Simulation summary

According to r2SCAN with HSE06 band edges, an YAu/GaAs (110) Schottky junction (remark: this method failed its lab check) has a Schottky barrier height for electrons of 0.26 eV and a Schottky barrier height for holes of 0.97 eV.

At the r2SCAN+rVV10 with HSE06 band edges level, the Co₂MnSi (111)/YOF (0001) contact (remark: this method failed a lab check: a barrier's change between two metals on one substrate) shows a Schottky barrier height for electrons of 2.01 eV and a Schottky barrier height for holes of 4.64 eV.